{"formula": "methylated a-SiO₂ slab modeling SiOCH, bearing 2.8 Si-CH₃ groups and 1.4 OH groups per nm²", "case": "reaction O-H* + Ru(chd)(CO)3 → O-Ru(CO)3(chd·H)* (Ru(chd)(CO)3 = tricarbonyl(1,3-cyclohexadiene)ruthenium) at a full inhibitor layer of bis(dimethylamino)dimethylsilane (bound by SiMe2(NMe2)2 + H* → SiC4H12N* + C2H7N; 0.7 per nm²), 1.45 nm² slab cell, gas phase at 10 Pa", "xc": "transition-state theory on r2SCAN+rVV10", "remark": "not checked against measurements; from a constrained structure, not a true saddle; one patch of a glass that a learned potential made; the slab may have a lower form; with estimated vibrations", "log10(A / s⁻¹) for the reaction from the adsorbed state at 250 °C": 11.5, "log10 of the forward rate constant from the adsorbed state (s⁻¹) at 250 °C": -20.6}
{"formula": "bare ruthenium(0001)", "case": "reaction [CHO2]* + Hf(NMe2)4 → NMe2* + [CHO2]Hf(NMe2)3* (Hf(NMe2)4 = tetrakis(dimethylamido)hafnium) at a full inhibitor layer of HCOOH (bound by HCOOH → CHO2* + ½ H2; 7.6 per nm²), less one molecule per cell,, 1.57 nm² slab cell, gas phase at 10 Pa", "xc": "transition-state theory on r2SCAN+rVV10", "remark": "not checked against measurements; from a constrained structure, not a true saddle; with estimated vibrations", "log10(A / s⁻¹) for the reaction from the adsorbed state at 250 °C": 8.6, "log10 of the forward rate constant from the adsorbed state (s⁻¹) at 250 °C": -3.8}